Simulation summary

Interstitial Hf in m-hafnium oxide (charge +1, spin 1/2, about C1 symmetry, nucleus: Hf with 7 O at 2.04 to 2.25 Å, 5.26 Å from the atom with the most spin) was studied in PBEsol on HSE06 geometries, where its net spin on the atom (in its Voronoi cell) equals 0.007 electrons.
Within PBEsol on HSE06 geometries, the In–vacancy pair in diamond cubic silicon [Fd-3m] (charge -2, spin 1/2, about C2h symmetry, nucleus: Si with 3 Si at 2.34 to 2.39 Å and 1 In at 2.83 Å, with the most spin, mean of 4 alike) is found to have a net spin on the atom (in its Voronoi cell) of 0.111 electrons.
Interstitial Co in 4H-SiC [P63mc] (4H polytype, charge +1, spin 1, about C3v symmetry, nucleus: Si with 4 C at 1.81 to 1.98 Å and 1 Co at 2.12 Å, 2.12 Å from the atom with the most spin, mean of 3 alike) was studied in DFT-HSE06, where its net spin on the atom (in its Voronoi cell) equals 0.006 electrons, its net s spin on the atom (in its PAW sphere) equals -0.001 electrons, its net p spin on the atom (in its PAW sphere) equals 0.009 electrons and its net d spin on the atom (in its PAW sphere) equals -0.004 electrons.
Within r2SCAN on HSE06 geometries, interstitial C in wurtzite AlN [P63mc] (charge +3, spin 1/2, about C3v symmetry, nucleus: Al with 4 N at 1.81 to 1.94 Å and 1 C at 2.24 Å, 2.24 Å from the atom with the most spin, mean of 3 alike) (remark: this charge is never the stable one; a lower, rearranged state exists) is found to have a net spin on the atom (in its Voronoi cell) of 0.006 electrons.
Within DFT-HSE06, a Mn-on-Si substitution in β-silicon nitride (charge -1, spin 2, about Cs symmetry, nucleus: Si with 4 N at 1.69 to 1.75 Å, 3.1 Å from the atom with the most spin, mean of 2 alike) is found to have a net spin on the atom (in its Voronoi cell) of 0.011 electrons, a net s spin on the atom (in its PAW sphere) of 0.002 electrons, a net p spin on the atom (in its PAW sphere) of 0.004 electrons and a net d spin on the atom (in its PAW sphere) of 0.003 electrons.
Within PBEsol on HSE06 geometries, a vacancy of Ge in zinc-blende SiGe [F-43m] (an ordered alloy, charge -3, spin 1/2, about C2v symmetry, nucleus: Si with 3 Ge at 2.47 to 2.56 Å and 1 Si at 2.73 Å, with the most spin, mean of 2 alike) (remark: a lower, rearranged state exists; the state is in doubt) is found to have a net spin on the atom (in its Voronoi cell) of 0.142 electrons.
A defect pair of an As-on-Si substitution and interstitial O in α-quartz silica (charge 0, spin 1/2, about C1 symmetry, nucleus: Si with 4 O at 1.60 to 1.61 Å, 3.57 Å from the atom with the most spin) was studied in DFT-HSE06, where its net spin on the atom (in its Voronoi cell) equals 0.000 electrons.
A Cu-on-Ti substitution in anatase titanium dioxide (charge 0, spin 3/2, about C2v symmetry, nucleus: Cu with 6 O at 1.96 to 2.02 Å, part of the defect and with the most spin) was studied in r2SCAN on HSE06 geometries (remark: a lower, rearranged state exists), where its net spin on the atom (in its Voronoi cell) equals 1.021 electrons.